First-principles data

a rearranged form of hydroxylated hexagonal La2O3(0001), with OH, after adsorbing 1.7 HF per nm², 1.20 nm² cell
functional: HSE06//r²SCAN+rVV10
remark: a rebuilt layer, which a real surface needn't reach
vacuum potential energy step change from the unmodified surface, relative to the deep-slab potential: 0.30 eV

rutile SnO$_{2}$(110) fluorinated to 4.7 terminal and 4.7 bridging F/nm² and then modified by replacing 0.8 O/nm² at 2 F per O removed, lateral cell area of 1.29 nm²
functional: RPBE//r²SCAN+rVV10
remark: a rebuilt layer, which a real surface needn't reach; sensitive to the slab's thickness
vacuum potential energy step change from the unmodified surface, relative to the deep-slab potential: -0.28 eV

Si$_{0.5}$Ge$_{0.5}$(100)-(2×1), with one H on each dimer atom, after adsorbing 0.8 HF per nm², lateral cell area of 1.23 nm²
functional: r²SCAN+rVV10
remark: a rebuilt layer, which a real surface needn't reach; one random arrangement of the alloy; this method missed its lab check on level shifts
vacuum potential energy step change from the unmodified surface, relative to the deep-slab potential: 0.07 eV

clean (10$\bar{1}$0) surface of AlN following HCl adsorption to a coverage of 3.2 molecules/nm², lateral cell area of 0.93 nm²
functional: RPBE//r²SCAN+rVV10
vacuum potential energy step change from the unmodified surface, relative to the deep-slab potential: 1.38 eV

GaN(0001) with 75% of the surface Ga atoms terminated by NH$_{2}$ and 25% by NH$_{3}$, after replacement of 8.6 NH$_{2}$/nm² with F, lateral cell area of 1.05 nm²
functional: RPBE//r²SCAN+rVV10
remark: the polar slab has an unscreened field
vacuum potential energy step change from the unmodified surface, relative to the deep-slab potential: 1.93 eV

hydroxylated (111) surface of bixbyite In$_{2}$O$_{3}$ with 3.4 bridging OH groups per nm², following adsorption of 4.5 HF per nm², lateral cell area of 1.78 nm²
functional: rev-vdW-DF2//r²SCAN+rVV10
remark: a rebuilt layer, which a real surface needn't reach
vacuum potential energy step change from the unmodified surface, relative to the deep-slab potential: 1.17 eV

originally bare rutile-type TiO$_{2}$(110) slab with 3.5 O nm⁻² removed and 2 Br added in place of each, lateral cell area of 1.15 nm²
functional: r²SCAN+rVV10
remark: sensitive to the slab's thickness
vacuum potential energy step change from the unmodified surface, relative to the deep-slab potential: 0.86 eV

N-adsorbed Ge(100) (θ = 9.4 N/nm², clean starting surface: p(2×2), buckled dimers), lateral cell area of 1.28 nm²
functional: rev-vdW-DF2//r²SCAN+rVV10
remark: a rebuilt layer, which a real surface needn't reach; r2SCAN+rVV10 missed its lab check on level shifts
vacuum potential energy step change from the unmodified surface, relative to the deep-slab potential: -0.17 eV

clean (110) surface of InP following HBr adsorption to a coverage of 8.2 molecules/nm², lateral cell area of 1.47 nm²
functional: rev-vdW-DF2//r²SCAN+rVV10
remark: a rebuilt layer, which a real surface needn't reach; r2SCAN+rVV10 missed its lab check on level shifts
vacuum potential energy step change from the unmodified surface, relative to the deep-slab potential: 0.32 eV

a rearranged form of amorphous Al2O3 with F, after replacing 1.8 O per nm² by 2 F each, 1.11 nm² cell
functional: RPBE//r²SCAN+rVV10
remark: a rebuilt layer, which a real surface needn't reach; one patch of a glass that a learned potential made
vacuum potential energy step change from the unmodified surface, relative to the deep-slab potential: 0.38 eV

amorphous HfO$_{2}$ with an initial OH coverage of 6.7 nm⁻², after substitution of 3.3 OH/nm² by F, lateral cell area of 1.20 nm²
functional: RPBE//r²SCAN+rVV10
remark: a rebuilt layer, which a real surface needn't reach; one patch of a glass that a learned potential made
vacuum potential energy step change from the unmodified surface, relative to the deep-slab potential: 1.11 eV

Si(100)-(2×1):H (one H on each dimer atom) with 6.8 H per nm² replaced by Br, lateral cell area of 1.18 nm²
functional: HSE06//r²SCAN+rVV10
remark: r2SCAN+rVV10 missed its lab check on level shifts
vacuum potential energy step change from the unmodified surface, relative to the deep-slab potential: 0.91 eV